Calculated properties

Calculations on a cubic La(100) contact to B1 LiF(100) with r2SCAN+rVV10 with HSE06 band edges (remark: this method failed a lab check: a barrier's change between two metals on one substrate) yield an electron barrier of 4.05 eV and a hole barrier of 7.80 eV.